Task: estimate the ωB97M-V//ωB97X-D3(BJ) result for the gas-phase dissociative ionization e⁻ + Mo(OH) → Mo⁺ + OH + 2 e⁻ (remark: not checked against measurements).
Answer: 0 K thermochemical threshold energy 10.53 eV

Q: What does PBE0-D3(BJ)//ωB97X-D3(BJ) give for the gas-phase dissociative electron attachment e⁻ + TaCl4(OMe) → TaCl3(OMe) + Cl⁻ (remark: not checked against measurements)?
A: The 0 K thermochemical threshold energy is 0.39 eV.

Task: estimate the B2GP-PLYP-D3(BJ)//ωB97X-D3(BJ) result for the electron-impact fragmentation of ScFCl2 gas into the cation ScCl2⁺ and the atomic anion F⁻ (remark: not checked against measurements).
Answer: 0 K thermochemical threshold energy 10.54 eV

Q: What does ωB97M-V//ωB97X-D3(BJ) give for the gas-phase dissociative electron attachment e⁻ + SnH2(NHMe2) → SnH(NHMe2) + H⁻ (remark: not checked against measurements)?
A: The 0 K thermochemical threshold energy is 2.03 eV.